Sc₈Hf₆N₉ (R3̄m, no. 166) by DFT (r2SCAN) => shear modulus 121 GPa, Young's modulus 295 GPa
KPb2BiSe2S2 (C2/m) by HSE06 with spin-orbit coupling => excess of the least direct gap over the band gap by HSE06 with spin-orbit coupling 0.09 eV, narrowing of HSE06's band gap by spin-orbit coupling 0.62 eV
HgWSe₂ (P6₃/mmc, no. 194) by r2SCAN+rVV10 => computed least direct gap 0.85 eV
disilver oxalate (AgCO₂) (P2₁/c, no. 14) by hybrid DFT (HSE06) => computed least direct gap 4.06 eV, computed band gap with spin-orbit coupling 4.00 eV